PtGe4 (101) [P4/nbm, tetragonal], 3.8 Å thick film
functional: DFT (PBEsol)
calculated bandgap energy: 0.00 eV

Ta2WMoC4 [Amm2, orthorhombic], neutral W-on-Ta antisite (W(Ta)) (site 1 of 2), relative to the pure elements, supercell of 24 atoms
functional: revPBE
remark: doubtful: it includes the strain energy of another functional's geometry
energy of formation: -0.04 eV

LaBiOSe2 (100) [P4/nmm, tetragonal], 4.1 Å thick film
functional: PBE+D3
VBM depth below vacuum: 5.29 eV

Al6P3Sb2As [C2]
functional: DFT (PBE)
cell volume per atom: 24.1 Å³/atom

ordered Sc0.5Al0.5N [R-3m, rhombohedral]
functional: DFT (PBEsol)
a: 3.033 Å
c-axis lattice parameter: 14.70 Å
D_calc: 4.253 g/cm³
mean nearest-neighbour distance: 2.111 Å
separation of the closest pair of atoms: 2.084 Å

In2SeS [Cm], sheet, 2 layers
functional: HSE06@PBE
remark: doubtful
E_vac − E_CBM: 3.63 eV

zinc-blende gallium phosphide [F-43m, cubic], Ge dopant on a Ga site (Ge(Ga)), 6.25% Ge-doped
functional: r2SCAN meta-GGA
a: 5.457 Å
mean dopant-site bond length (CN = 4): 2.390 Å
lattice volume change on a per-atom basis: 0.305 %

Cs4SnS4 [P-43m, cubic], Cl dopant on a S site (Cl(S)), 1 of 16 replaced
functional: WC
total magnetic moment per cell: 1 μB
largest on-site spin moment: 0.310 μB

PtTe2 [P-3m1], (10-10) surface, 14.0 Å film
functional: DFT (PBEsol)
mean nearest-neighbour distance: 2.649 Å
film thickness (nucleus to nucleus): 12.56 Å
separation of the closest pair of atoms: 2.635 Å

Ti2SiGe3 [C2], (100) surface, 4.3 Å film
functional: DFT (PBE)
surface energy σ: 1.18 J/m^2

Ga3PAs2 (10-10) [P63mc, hexagonal], 10.2 Å thick film
functional: r2SCAN meta-GGA
VBM depth below vacuum: 5.15 eV

ordered InP0.5Sb0.5, (11-20)-oriented film, film thickness ~9 Å, {110}-oriented with respect to the parent cubic axes, As in place of the outermost Sb
functional: HSE06 hybrid DFT
calculated bandgap energy: 1.53 eV

half-Heusler LuPtBi (110) [F-43m, cubic], 7.1 Å thick film
functional: optB88-vdW
calculated bandgap energy: 0.00 eV

RuPdSi4 [R-3m, rhombohedral], Ga dopant on a Si site (Ga(Si)) (10-fold site), 1 of 16 replaced
functional: r2SCAN meta-GGA
remark: doubtful: it includes the strain energy of another functional's geometry
ΔE_sub: 0.11 eV

GeSc2Se2Te2 [Imm2, orthorhombic]
functional: PET-OMAD-S (machine-learned potential)
enthalpy of formation: -0.99 eV per atom

Pt4Se7Te, sheet
functional: DFT (PBEsol)
remark: doubtful
E_vac − E_CBM: 4.85 eV

yttrium chloride [C2/m, monoclinic]
functional: vdW-DF-cx
remark: doubtful
average electron effective mass: 1.29 m_e

GaB3P4 [P-43m]
functional: MACE-MPA-0 (machine-learned potential)
bulk modulus: 121 GPa

CuPt-ordered In0.5Ga0.5P
functional: HSE06 hybrid DFT
calculated bandgap energy: 1.41 eV
experimental value: band gap 1.8 eV (spontaneously ordered sample, approximate value)

Ga2S2Se (100) [Imm2, orthorhombic], 7.5 Å thick film
functional: DFT (PBE)
E_vac − E_CBM: 3.94 eV

CoNiGeSi (001) [P21/m, monoclinic], 5.8 Å thick film
functional: DFT (PBEsol)
surface energy σ: 1.91 J/m^2

ZrSi3O8 [P2/m]
functional: DFT (PBEsol)
enthalpy of formation: -2.85 eV per atom

SnSi5C6 [R3, rhombohedral], B dopant on a C site (B(C)) (site 4 of 4), 1 of 12 replaced
functional: DFT (PBE)
a: 5.524 Å
c-axis lattice parameter: 15.75 Å
mean dopant-site bond length (CN = 4): 2.027 Å
lattice volume change on a per-atom basis: 1.862 %

ScBiAlGaO6 [R3, rhombohedral]
functional: DFT (PBEsol)
⟨ε∞⟩: 5.426
n_avg (long-wavelength limit, mean over directions): 2.329
birefringence n∥ − n⊥ relative to the optic axis: -0.038

TaNb5N6 (10-10) [P-62m, hexagonal], 8.9 Å thick film
functional: r2SCAN meta-GGA
WF: 4.13 eV

anatase iridium oxide (110) [I41/amd, tetragonal], 6.8 Å thick film
functional: DFT (PBEsol)
surface energy σ: 1.72 J/m^2

Ta3Hf5Si8 [Pmm2]
functional: DFT (PBEsol)
remark: doubtful: it includes the strain energy of another functional's geometry
enthalpy of formation: -0.44 eV per atom

calcium chloride (111) [Fm-3m, cubic], 3.8 Å thick film
functional: HSE06@PBE
VBM depth below vacuum: 8.35 eV

cuprous oxide [P42/nnm, tetragonal], neutral Cu monovacancy (V(Cu)), Cu-rich chemical potentials, 24 atoms per supercell, biaxial ε∥ = +0.8% in (001)
functional: PET-OMat-S (machine-learned potential)
energy of formation: 0.35 eV

Sr2HfRuO6 [I4/m, tetragonal], Cl dopant on an O site (Cl(O)) (6-fold site), 16.7% Cl-doped
functional: DFT (PBE)
remark: doubtful
density of states within about 0.4 eV of the Fermi energy: 0.258 states/eV per atom
electron spin polarization in an energy window around EF: -58.76 %

hexagonal lithium peroxide, P dopant on an O site (P(O)), 1 of 16 replaced
functional: DFT (PBE)
ΔE_sub: 3.34 eV

Ti [Fm-3m], (111) surface, 19.0 Å film
functional: DFT (PBE)
density of states within about 0.2 eV of the Fermi energy: 1.826 states/eV per atom